{"formula": "amorphous InGaZnO4 (cooled at 270 K/ps)", "case": "In atom (bonded to 5 O; 3.66 Å from the defect) at interstitial H (charge -1; as H on metal; nearest metals Zn at 1.7 Å, In at 2.0 Å, Zn at 2.1 Å, Ga at 2.7 Å and Ga at 3.4 Å)", "xc": "LAK on r2SCAN geometries", "remark": "such values missed their lab check, which had only other elements; a learned potential made the glass; usually not the lowest form at this charge", "QCC C_Q for In-115 [MHz]": -249}